Computed values

Na2LaAcSe4 in P2/m by r2SCAN+rVV10 => La–Se nearest-neighbor distance 3.02 angstrom, Na–Se nearest-neighbor distance 3.06 angstrom, Ac–Se nearest-neighbor distance 3.09 angstrom
Cl6CrCsSc in No. 5 by r2SCAN+U+rVV10 => Cr–Cl nearest-neighbor distance 2.39 angstrom, Sc–Cl nearest-neighbor distance 2.43 angstrom, Cs–Cl nearest-neighbor distance 3.41 angstrom
Cl2O6Pb3Se2 in No. 15 by DFT (r2SCAN) => Se–O nearest-neighbor distance 1.68 angstrom, Pb–O nearest-neighbor distance 2.47 angstrom, Pb–Cl nearest-neighbor distance 2.96 angstrom
Ag4Al9Sc11 in No. 65 by DFT (r2SCAN) => Sc–Ag nearest-neighbor distance 2.77 angstrom, nearest-neighbour spacing d(Al–Al) 2.83 angstrom, Ag–Al nearest-neighbor distance 2.89 angstrom, Sc–Al nearest-neighbor distance 2.93 angstrom
Sc3ZrNi4 in R-3m by DFT (r2SCAN) => Zr–Ni nearest-neighbor distance 2.68 angstrom, Sc–Ni nearest-neighbor distance 2.70 angstrom
C11H12ClNO4 in No. 2 by r2SCAN+rVV10 => H–O nearest-neighbor distance 0.97 angstrom, H–N nearest-neighbor distance 1.05 angstrom, C–H nearest-neighbor distance 1.08 angstrom, C–O nearest-neighbor distance 1.24 angstrom, C–N nearest-neighbor distance 1.33 angstrom, nearest-neighbour spacing d(C–C) 1.37 angstrom
CoGa2Mg8 in No. 12 by DFT (r2SCAN) => Mg–Co nearest-neighbor distance 2.69 angstrom, Mg–Ga nearest-neighbor distance 2.79 angstrom
MnTaTe5 in No. 63 by r2SCAN+rVV10 => Mn–Te nearest-neighbor distance 2.67 angstrom, Ta–Te nearest-neighbor distance 2.82 angstrom